Computed values

* ZnAl$_{2}$O$_{4}$ spinel, point defect Rh$_{\mathrm{Al}}$, 1 in 8: LDA calculated widest gap near the Fermi level 2.114 eV, calculated gap between filled and empty levels 2.114 eV
* orthorhombic ZnAlNO (Pmc2$_{1}$, No. 26), point defect Cl$_{\mathrm{O}}$, 1 in 8: AM05 calculated widest gap near the Fermi level 1.950 eV, calculated gap between filled and empty levels 0.000 eV
* rhombohedral Pb$_{2}$ZrTiO$_{6}$ (R3m, No. 160), point defect In$_{\mathrm{Pb}}$ (site 2 of 2), 1 in 8: HSE06 (remark: doubtful) calculated widest gap near the Fermi level 1.262 eV
* orthorhombic Si$_{2}$CN$_{4}$ (Aea2, No. 41), point defect Mn$_{\mathrm{Si}}$, 25% Mn: SOGGA11-X calculated widest gap near the Fermi level 3.379 eV, calculated gap between filled and empty levels 3.379 eV, net spin moment of the cell 3 μB, largest spin moment on one atom 3.111 μB
* rhombohedral Ti$_{2}$Ni$_{2}$GeSi (R3m, No. 160), point defect Au$_{\mathrm{Ni}}$ (next to 1 Ge, 3 Si and 4 Ti), 1 in 8: LDA calculated widest gap near the Fermi level 0.559 eV, calculated gap between filled and empty levels 0.000 eV
* monoclinic MgCd$_{2}$HgTe$_{4}$ (Pm, No. 6): r2SCAN calculated widest gap near the Fermi level 0.902 eV, calculated gap between filled and empty levels 0.902 eV
* 2H-MoS2 (P63/mmc): HSE06 calculated widest gap near the Fermi level 1.457 eV, calculated gap between filled and empty levels 1.457 eV
* monoclinic Cd$_{3}$HgSe$_{2}$Te$_{2}$ (Cm, No. 8), point defect Sb$_{\mathrm{Te}}$ (next to 2 Cd and 2 Hg), 1 in 8: r2SCAN calculated widest gap near the Fermi level 0.273 eV, calculated gap between filled and empty levels 0.000 eV
* monoclinic MgZn$_{3}$S$_{3}$Te (Pm, No. 6), neutral point defect v$_{\mathrm{S}}$ (site 3 of 3), 32-atom cell: HSE06 calculated widest gap near the Fermi level 1.900 eV, calculated gap between filled and empty levels 1.900 eV
* hexagonal AgAlO$_{2}$ (P6$_{3}$/mmc, No. 194): HSE06 calculated widest gap near the Fermi level 2.836 eV, calculated gap between filled and empty levels 2.836 eV; vs observed: AgAlO2 (β, cristobalite type): band gap 2.95 eV
* monoclinic SnGe$_{8}$Si$_{3}$ (Pm, No. 6), neutral point defect Si$_{\mathrm{Ge}}$ (site 8 of 8), 24-atom cell: r2SCAN calculated widest gap near the Fermi level 0.296 eV, calculated gap between filled and empty levels 0.296 eV
* Sn$_{2}$PtS$_{6}$, neutral point defect v$_{\mathrm{Sn}}$ in a sheet, 27-atom cell: HSE12 calculated widest gap near the Fermi level 2.210 eV, calculated gap between filled and empty levels 2.210 eV